Calculated properties

At the r2SCAN meta-GGA level, TiMo4 in R-3m shows a plasma frequency of 5.7 eV, a Fermi-surface rms of the electron group velocity of 0.66 ×10⁶ m/s, a density of states at the Fermi level for both spins of 0.45 per eV per atom, an electron-phonon coupling strength of 0.23, an electron-phonon coupling parameter for transport of 0.23 and a phonon energy at which the cumulative transport electron-phonon coupling reaches half its total of 25 meV.

At the r²SCAN+rVV10 level, ZnInAlTeSe3 in P1 (at 300 kelvin) shows a phonon frequency below which 50% of the heat is carried for a grain size of 100 nm of 43 cm⁻¹ and a phonon frequency below which 90% of the heat is carried for a grain size of 100 nm of 81 cm⁻¹.

At the r²SCAN+rVV10 level, gamma-InSe in R3m shows a vibrational contribution to the free energy at 50 K of 23 meV atom⁻¹, a vibrational contribution to the free energy at 100 K of 16 meV atom⁻¹, a vibrational contribution to the free energy at 200 K of -10 meV atom⁻¹, a vibrational contribution to the free energy at 298 K of -48 meV atom⁻¹, a vibrational contribution to the free energy at 600 K of -208 meV atom⁻¹ and a vibrational contribution to the free energy at 1000 K of -479 meV atom⁻¹.

At the r²SCAN+rVV10 level, ordered Cd0.2Zn0.8Te0.8S0.2 in Imm2 shows a distance between the nearest zinc and sulfur atoms of 2.33 angstrom, a distance between the nearest cadmium and sulfur atoms of 2.57 angstrom and a distance between the nearest zinc and tellurium atoms of 2.62 angstrom.

According to r²SCAN + spin-orbit coupling, holes in the valence band of BaSrMgWO6 in F-43m has a highest power factor normalised by the relaxation time at 300 K of 34 ×10¹⁰ W/(m K² s), a highest power factor normalised by the relaxation time at 600 K of 62 ×10¹⁰ W/(m K² s) and a highest power factor normalised by the relaxation time at 900 K of 74 ×10¹⁰ W/(m K² s).

According to r²SCAN+rVV10, antifluorite Rb2S (at 300 kelvin) has a lattice contribution to the thermal conductivity of 3.3 W m-1 K-1, a lattice contribution to thermal conductivity in the isotopically pure limit of 3.3 W m-1 K-1, a lattice thermal conductivity at a grain size of 100 nm of 2.3 W m-1 K-1, a thermal diffusivity of the lattice of 3.1 mm²/s, a ρc_v of 1.06 MJ/(m³ K) and a specific-heat-weighted anharmonic phonon linewidth in percent of frequency of 3.2.

At the r2SCAN meta-GGA level, LaVO4 in I41/a (at 600 kelvin) shows a κL along a of 2.9 W m-1 K-1, a lattice thermal conductivity along [010] of 2.9 W m-1 K-1 and a κL along c of 2.3 W m-1 K-1.

At the r2SCAN meta-GGA level, Nd2AlO3N in I4mm shows a √⟨u_c²⟩ of N at 298 K of 0.060 angstrom and an rms displacement of N perpendicular to c at 298 K of 0.079 angstrom.

At the r2SCAN meta-GGA level, MgRhF6 in R-3 shows a √⟨u_c²⟩ of Mg at 298 K of 0.091 angstrom, an rms displacement of Mg perpendicular to c at 298 K of 0.098 angstrom, a √⟨u_c²⟩ of Rh at 298 K of 0.078 angstrom, an rms displacement of Rh perpendicular to c at 298 K of 0.083 angstrom, a √⟨u_c²⟩ of F at 298 K of 0.116 angstrom and an rms displacement of F perpendicular to c at 298 K of 0.114 angstrom.

According to r2SCAN meta-GGA, huntite-type ErAl3(BO3)4 (remark: signs depend on the cell's orientation) has a piezoelectric tensor component e11 of 0.92 C/m2 and a piezoelectric tensor component e14 of -0.33 C/m2.

According to HSE06 hybrid DFT, BaCo2(P2O7)2 in P-1 has an ε∞ of 3.18, a RI of 1.78, a Δn of 0.075, a sub-bandgap reflectance of 0.079 and an electronic polarizability volume of 28.1 Å³ per formula unit.

According to r2SCAN meta-GGA, InHfSbO6 in P-31c (at 600 kelvin) has a wavenumber below which vibrational modes carry 50% of the heat current of 59 cm⁻¹ and a wavenumber below which vibrational modes carry 90% of the heat current of 217 cm⁻¹.